Task: estimate the r2SCAN+U result for Ag2CoAlF7 (P-1).
Answer: C$_{11}$ 126 GPa, C$_{12}$ 63.1 GPa, C$_{13}$ 57.8 GPa, C$_{22}$ 129 GPa, C$_{23}$ 54.7 GPa and C$_{33}$ 121 GPa

Task: estimate the r2SCAN+U+rVV10 result for MnCoBr$_{4}$ (C2/m).
Answer: average Bader charge of Co 1.14 e, average Bader charge of Mn 1.35 e and average Bader charge of Br -0.62 e

Task: estimate the r2SCAN result for CuGaSe2 (P3m1).
Answer: C$_{abs}$/V of a small sphere in water (400–700 nm) 6.2 μm²/μm³ and C$_{abs}$/V of a small sphere in water (700–1350 nm) 1.8 μm²/μm³

Task: estimate the r2SCAN result for Al$_{3}$Sr (P6$_{3}$/mmc).
Answer: interband ε$_{2}$ at 0.5 eV 76, interband ε$_{2}$ at 0.75 eV 26, interband ε$_{2}$ at 1 eV 14, interband ε$_{2}$ at 1.25 eV 12, interband ε$_{2}$ at 1.5 eV 14 and interband ε$_{2}$ at 2 eV 21

Task: estimate the r2SCAN result for GaZnNi$_{14}$ (Amm2).
Answer: net magnetization 0.57 T and P(E$_{F}$) -69 %

Task: estimate the r2SCAN result for RbTb2CuS4 (Cmcm) (remark: 4f levels left out).
Answer: calculated smallest direct gap 1.29 eV

Q: What does r2SCAN give for Rh$_{6}$NbHf (P4/mmm)?
A: The CIELAB lightness L* is 83, the redness (a*) is -4, the CIELAB b* is 4 and the C* is 5.

Q: What does r2SCAN+rVV10 give for ULa$_{3}$Cs$_{4}$Se$_{8}$ (R$\bar{3}$m)?
A: The occupation n_5p per Cs atom is 6.0, the barycentre of the filled part of the Cs 5p band referenced to the valence band edge E$_{v}$ is -9.91 eV, the occupation n_5d per La atom is 1.7, the occupation n_4f per La atom is 0.2, the barycentre of the filled part of the La 4f band referenced to the valence band edge E$_{v}$ is -2.59 eV and the occupation n_6d per U atom is 1.9.

Q: What does r2SCAN give for Ru$_{2}$SrAsP (I4mm)?
A: The spectral reflectance R(λ) at 450 nm is 43 %, the spectral reflectance R(λ) at 550 nm is 40 %, the spectral reflectance R(λ) at 633 nm is 41 % and the spectral reflectance R(λ) at 650 nm is 42 %.

Q: What does r2SCAN+U give for Mn$_{4}$Y$_{2}$Ba$_{2}$O$_{11}$ (Cmmm)?
A: The shear elastic modulus is 82.2 GPa, the Young's modulus is 209 GPa, the Poisson ratio (ν) is 0.27, the density is 6.02 g cm⁻³, the bulk modulus under hydrostatic loading is 148 GPa and the elastic anisotropy index Aᵁ is 0.44.

Task: estimate the r2SCAN result for ScZn3 (P63/mmc).
Answer: average Bader charge of Sc 1.48 e and average Bader charge of Zn -0.49 e

Task: estimate the r2SCAN result for In$_{3}$IrLa$_{6}$ (Pnnm).
Answer: occupation n_5d per La atom 2.1, DOS-weighted average of E − E$_{F}$ over occupied La 5d states -1.66 eV, occupation n_4f per La atom 0.2, DOS-weighted average of E − E$_{F}$ over occupied La 4f states -1.31 eV, occupation n_5d per Ir atom 7.9 and DOS-weighted average of E − E$_{F}$ over occupied Ir 5d states -2.80 eV